First-principles data

Crystal; Case; Functional; Remark; E(0/-2) − EV, with EV of amorphous InGaZnO4 [eV]
interstitial O near the interface of amorphous SiO2 on amorphous InGaZnO4; 2.9 Å into the amorphous InGaZnO4 from interface 2, bonded to 2 O + 1 Zn at charge +2, bonded to 1 In + 1 Si + 2 Zn at charge -2; HISS; "one site in one model; includes a wider rearrangement of the stack; not converged with the cell's size; an unsure charge correction; its depth differs with its charge; the same calculation in HSE06 missed its lab check"; 2.42